First-principles data

With r2SCAN, we obtain for the MgAu2Ga (10-12) surface (space group P6_3/mmc, no. 194) (terminated by half a plane of Au over MgAu) a surface energy σ of 0.99 J/m^2. With r²SCAN+U, we obtain for Sr3NiScO6 (space group C2/c, no. 15) an E_form of -2.87 eV atom⁻¹.